DFT results

At the HSE06 level, Ba2GaGeN (space group P2_1/m) shows a theoretical E_gap of 0.38 eV.
At the HSE06 level, Ge2Cl (space group P-3m1) shows a theoretical E_gap of 1.01 eV.
According to r²SCAN, Li6BeAlSi (space group P-6m2) has a theoretical E_gap of 0.00 eV.
According to HSE06, KP7 (space group P21/m) has a theoretical E_gap of 1.73 eV.